crystal	case	method	remark	log10 of the forward rate constant in s⁻¹ (200 °C)	log10 of the forward rate constant in s⁻¹ (300 °C)	log10 of the forward rate constant in s⁻¹ (400 °C)
surface reaction RuOF_ads → RuO_ads + F_ads on Ru(0001) with 13.8 × 10¹⁴ cm⁻² of preadsorbed Zn	1.02 nm² surface supercell	harmonic transition-state theory on r2SCAN+rVV10//rev-vdW-DF2	the same calculation in rev-vdW-DF2 missed its lab check on clean surfaces' barriers	10.8	11.1	11.4